Calculated properties

scandium indium gallium oxide ScInGa2O6 in R3, neutral Ga monovacancy (site 2 of 2), 40 atoms/cell by LDA → net spin moment of the cell 3 μB, largest spin moment on one atom 0.554 μB
cadmium indium oxide (CdIn2O4) in I4_1/amd, N dopant on an O site, site fraction 1/16 by PBEsol+D3 → net spin moment of the cell 1 μB, largest spin moment on one atom 0.592 μB
magnesium germanium nitride (MgGeN2) in P3m1, Bi dopant on a Ge site, 1 in every 9, with -0.5% equibiaxial strain parallel to (0001) in the ordered crystal's frame by PBE (remark: doubtful: the moment doesn't fit the electron count, so bands are partly filled on this k-mesh) → net spin moment of the cell 0.794 μB, largest spin moment on one atom 0.131 μB
ilmenite-type ZnGeO3 in R-3, In substituting for Ge, 1 in 8 by PBEsol+D3 → net spin moment of the cell 1 μB, largest spin moment on one atom 0.100 μB
ordered Sc0.5Al0.5N in C2/m, Cd dopant on an Al site, 11.1% Cd doping, in-plane biaxial strain of +1%, (11-20) orientation (pseudocubic {110}) by RPBE (remark: doubtful) → net spin moment of the cell 0.370 μB, largest spin moment on one atom 0.085 μB
ordered HfS1.5Se0.5 in P3m1, P dopant on a S site (site 1 of 3), site fraction 1/12 by LDA (remark: doubtful) → net spin moment of the cell 0.222 μB, largest spin moment on one atom 0.027 μB
CdTiCl6, Nb substituting for Ti in a sheet, 1 in 4 by PBEsol → net spin moment of the cell 1 μB, largest spin moment on one atom 0.390 μB
InAlAsSb in R3m, neutral Al-on-Sb antisite, 28-atom cell by PBE → net spin moment of the cell 0.000 μB, largest spin moment on one atom 0.000 μB
GeLuScTiO6 in R3, Hf dopant on a Lu site, site fraction 1/4 by PBEsol → net spin moment of the cell 1 μB, largest spin moment on one atom 0.246 μB
Al5PSbAs3 in P1, neutral Al vacancy (next to 2 As and 2 P), 30-atom cell by PBE (remark: doubtful) → net spin moment of the cell 0.001 μB, largest spin moment on one atom 0.000 μB
indium gallium aluminum nitride InGa4AlN6 in P3m1, Fe dopant on a Ga site (site 2 of 4), x_Fe = 25% by PBEsol (remark: doubtful: the moment doesn't fit the electron count, so bands are partly filled on this k-mesh) → net spin moment of the cell 3.511 μB, largest spin moment on one atom 3.002 μB
ordered W0.5Mo0.5O2, Nb dopant on a Mo site in a sheet, site fraction 1/6 by r2SCAN (remark: doubtful: the moment doesn't fit the electron count, so bands are partly filled on this k-mesh) → net spin moment of the cell 0.555 μB, largest spin moment on one atom 0.027 μB
aluminium nitride (AlN), neutral Al monovacancy, 36 atoms/cell by PBE (remark: doubtful) → net spin moment of the cell 3.001 μB
rubidium hexafluorostannate(IV) (Rb2SnF6) in P-3, neutral F monovacancy, 27 atoms/cell by SCAN → net spin moment of the cell 1 μB, largest spin moment on one atom 0.414 μB
cadmium metastannate (CdSnO3) in R32, N dopant on an O site (4-fold site), x_N = 16.7% by PBE → net spin moment of the cell 1 μB, largest spin moment on one atom 0.760 μB
willemite-II trisilicon tetranitride, Ga dopant on a Si site, x_Ga = 8.33% by HSE06+D3(BJ) (remark: doubtful) → net spin moment of the cell 0.209 μB, largest spin moment on one atom 0.019 μB
chalcopyrite Ga0.5Al0.5P, neutral antisite P on the Ga sublattice, 32 atoms/cell by r2SCAN (remark: doubtful) → net spin moment of the cell 0.206 μB, largest spin moment on one atom 0.028 μB
strontium nitride bromide (Sr2NBr) in R-3m, C dopant on a N site, site fraction 1/7 by r2SCAN → net spin moment of the cell 1 μB, largest spin moment on one atom 0.326 μB
dichromium pentafluoride (Cr2F5) in C2/c, neutral Cr monovacancy (6-fold site), 28 atoms/cell by r2SCAN+rVV10 → net spin moment of the cell 22 μB, largest spin moment on one atom 2.506 μB
ScHF2 in P4/mmm, neutral Cu interstitial, 32-atom cell by PBE → net spin moment of the cell 0.950 μB, largest spin moment on one atom 0.090 μB
tetragonal PbTiO3 in P4mm, In substituting for Pb, 16.7% In by PBE → net spin moment of the cell 1 μB
ordered CdSe0.75Te0.25 in P3m1, P dopant on a Se site (site 1 of 3), +2.4% biaxial strain in the (0001) plane, 1/12 doping by PBE (remark: doubtful) → net spin moment of the cell 0.129 μB, largest spin moment on one atom 0.019 μB
ordered MoSSe0.5Te0.5 in P3m1, neutral antisite Mo on the Te sublattice, 24 atoms/cell by rVV10 → net spin moment of the cell 2 μB, largest spin moment on one atom 1.255 μB
indium monoantimonide (InSb) in P3m1, Pb dopant on an In site, site fraction 1/18 by PBEsol (remark: doubtful) → net spin moment of the cell 0.230 μB, largest spin moment on one atom 0.020 μB